Calculated properties

Calculations on the (10-11) surface of Mg2PbF6 (space group P-31m) (10.3 Å film) with MS1 yield an ionization potential of 7.6 eV. With TM, we obtain for a (11-20)-oriented surface of hexagonal LuScO3 (lutetium scandium oxide) (space group P6_3/mmc, no. 194) (7.0 Å film) an ionization potential of 4.8 eV. With hybrid DFT (HSE06), we obtain for a (100)-oriented surface of tetragonal TlGaSe2 (thallium gallium selenide) (space group I4/mcm, no. 140) (15.9 Å film) an ionization potential of 6.3 eV. With vdW-DF-C09, we obtain for the ilmenite-type O3SnZn(10-11) surface (space group R-3, no. 148) (17.5 Å film) an ionization potential of 6.7 eV. With DFT-LDA, we obtain for a (010)-oriented surface of orthorhombic TlGaO2 (thallium gallium oxide) (space group Ima2, no. 46) (4.0 Å film) an ionization potential of 5.5 eV. With BEEF-vdW, we obtain for a (010)-oriented surface of monoclinic Pb5SnTe6 (lead tin telluride) (space group C2/m, no. 12) (20.4 Å film) an ionization potential of 4.7 eV. With HISS, we obtain for the monoclinic K2PbSSe(010) surface (space group P2_1/m, no. 11) (8.6 Å film) an ionization potential of 4.2 eV. Calculations on a (11-20)-oriented surface of rhombohedral Cs3GaF6 (cesium gallium fluoride) (space group R-3, no. 148) (13.4 Å film) with DFT (r2SCAN) yield an ionization potential of 7.1 eV.